[r2SCAN+rVV10] initially bare Ru(0001), after adsorbing 15.9 F per nm², 0.76 nm² cell (remark: from a provisional projection): average ICOHP between an added F atom in an fcc hollow and its 3 bonded Ru neighbors = -1.52 eV, ICOBI_avg(F–Ru) for fcc-hollow F adatoms each bound to 3 Ru = 0.16